compound; space group; case; theory; result
Rb3OI(11-20); P63/mmc; film thickness 15.4 Å; GGA-PBEsol; electron affinity (EA) 1.1 eV
Mo3TaSe8; P-6m2; Br_Se center (site 4 of 4), sublattice concentration 1/24; rev-vdW-DF2; ΔE_sub 0.9 eV